DFT results

Crystal; Space group; System; Method; Remark; Result
Sc2H2ClBr3; P3m1; S-for-Br substitution (site 3 of 3), substitution level 1/12; DSH; doubtful; "net spin moment of the cell 1 μB; largest spin moment on one atom 0.400 μB"
Zr4SiC2P; P-6m2; -; r2SCAN+SOC; doubtful: it includes the strain energy of another functional's geometry; formation energy -1.07 eV per atom